Calculated properties

ordered ZrNCl₀.₇₅Br₀.₂₅, atomically thin sheet / r2SCAN meta-GGA / unit-cell parameter a 7.120 Å / unit-cell parameter b 8.247 Å / mean NN distance 2.314 Å / distance between the outermost atomic planes 5.821 Å / average distance d_avg from Br to the 2 nearest atoms 2.763 Å
CO₄Si (space group C222₁) / DFT (PBEsol) / unit-cell parameter a 6.256 Å / unit-cell parameter b 6.258 Å / length of lattice vector c 6.231 Å / density ρ 2.835 g cm⁻³ / mean NN distance 1.427 Å / shortest interatomic contact 1.382 Å